Calculated properties

* As3InS3Se3 [R3m]: PET-OMAD-S+D3(BJ) (machine-learned potential) (remark: without LO-TO splitting) ω_max(Γ) 301 1/cm
* Sc2BN3 [P-3m1]: MACE-MPA-0 (machine-learned potential) (remark: without LO-TO splitting) ω_max(Γ) 680 1/cm